HISS+SOC run on hexagonal ordered W₀.₇₅Mo₀.₂₅N in P6̄m2 finished: D(E) averaged from about 0.2 eV below to about 0.2 eV above EF = 0.384 states/eV per atom
PBEsol run on tetragonal ZrNbN in P4/nmm, in the NbMoN lattice finished: D(E) averaged from about 0.2 eV below to about 0.2 eV above EF = 0.548 states/eV per atom, direction-averaged ωp = 5.020 eV, ab-plane unscreened plasma frequency = 5.644 eV, ρ0λ averaged over transport directions = 9.793 10⁻¹⁶ Ω m², ab-plane ρ × λ = 8.109 10⁻¹⁶ Ω m², ρ × λ parallel to the c axis = 16.75 10⁻¹⁶ Ω m²
revTPSS run on Hf3N in P6322 finished: D(E) averaged from about 0.2 eV below to about 0.2 eV above EF = 0.392 states/eV per atom
HSE06 run on trigonal LaCa₂S₃ in P3̄m1 finished: D(E) averaged from about 0.2 eV below to about 0.2 eV above EF = 0.220 states/eV per atom
HSE06 run on cubic PtRuP in F4̄3m finished: D(E) averaged from about 0.2 eV below to about 0.2 eV above EF = 0.250 states/eV per atom, average Fermi velocity = 11.33 10⁵ m/s
HISS run on W3Mo in Immm finished: D(E) averaged from about 0.2 eV below to about 0.2 eV above EF = 0.298 states/eV per atom, average Fermi velocity = 8.905 10⁵ m/s
PBEsol run on orthorhombic WTi₂Si₆ in C222 finished: D(E) averaged from about 0.2 eV below to about 0.2 eV above EF = 0.278 states/eV per atom
LDA run on monoclinic CSi₂ in C2/m finished: D(E) averaged from about 0.2 eV below to about 0.2 eV above EF = 0.174 states/eV per atom
r2SCAN run on fluorite-type cobalt disilicide, -3% strain along the [111] axis, no transverse cell relaxation finished: D(E) averaged from about 0.2 eV below to about 0.2 eV above EF = 0.313 states/eV per atom, average Fermi velocity = 7.929 10⁵ m/s, direction-averaged ωp = 6.676 eV, ab-plane unscreened plasma frequency = 6.649 eV, ωp ∥ c = 6.731 eV, ρ0λ averaged over transport directions = 9.173 10⁻¹⁶ Ω m²; vs experiment: unstrained CoSi2 (Fm-3m): plasma energy = 5.8 eV (optical)
r2SCAN run on Nb2W2CN3 in Pmm2 finished: D(E) averaged from about 0.2 eV below to about 0.2 eV above EF = 0.284 states/eV per atom
PBEsol run on rhombohedral FeVF₆ in R3̄, +2% equibiaxial strain in (0001) finished: D(E) averaged from about 0.2 eV below to about 0.2 eV above EF = 0.577 states/eV per atom, spin polarisation in the vicinity of the Fermi level = -100 %, maximum site-projected spin moment = 3.764 μ_B, E_strained − E_unstrained = 0.472 meV/atom, half-trace of the in-plane stress tensor (compression negative) = 0.541 GPa
r2SCAN run on monoclinic Al₅Rh₂Ru₃ in P2/m, in the Ru₃Ni₂Al₅ lattice finished: D(E) averaged from about 0.2 eV below to about 0.2 eV above EF = 0.509 states/eV per atom
WC run on cubic AlLa₃ in Pm3̄m finished: D(E) averaged from about 0.2 eV below to about 0.2 eV above EF = 1.290 states/eV per atom, average Fermi velocity = 3.333 10⁵ m/s
r²SCAN+rVV10 run on trigonal SnTiTe₄ in P3m1, -1.5% equibiaxial strain in (0001) finished: D(E) averaged from about 0.2 eV below to about 0.2 eV above EF = 0.409 states/eV per atom, E_strained − E_unstrained = 3.222 meV/atom, half-trace of the in-plane stress tensor (compression negative) = -1.178 GPa
HSE06 run on monoclinic Ca₄TeSI₂ in P2/m finished: D(E) averaged from about 0.2 eV below to about 0.2 eV above EF = 0.393 states/eV per atom
r2SCAN run on monoclinic IrW₇ in C2/m finished: D(E) averaged from about 0.2 eV below to about 0.2 eV above EF = 0.682 states/eV per atom